Calculations on a (010) slab of orthorhombic CaCl2 (Pnnm) (slab thickness = 13.0 Å) with r2SCAN+D3(BJ) (remark: doubtful: it includes the strain energy of another functional's geometry) yield a surface energy σ of 0.41 J/m^2.
Calculations on a (110) slab of anatase TiO2 (I41/amd) (slab thickness = 6.7 Å) with SevenNet-l3i5+D3(BJ) (machine-learned potential) yield a surface energy σ of 1.55 J/m^2. When TiO2 (anatase, I41/amd) is measured, the mean surface energy is 0.7 J/m².
Calculations on a (001) slab of cubic Ta4GaSe8 (F-43m) (slab thickness = 15.5 Å) with DFT-PBEsol yield a surface energy σ of 0.42 J/m^2.
With PET-OMat-S (machine-learned potential), we obtain for a (11-20) slab of hexagonal MoTaN2 (P63/mmc) (slab thickness = 7.3 Å) a surface energy σ of 2.37 J/m^2.